| Compound | Space group | Method | Calculated direct gap Eg^dir [eV] |
|---|---|---|---|
| BaAgPS₄ | I4̄ | HSE06 hybrid DFT | 2.32 |
| Na2C2O4 | P21/c | HSE06 hybrid DFT | 5.20 |
| LiCd2SbTe | R3m | HSE06 hybrid DFT | 0.45 |
| VMoS₃ | P2₁/m | r2SCAN meta-GGA | 0.09 |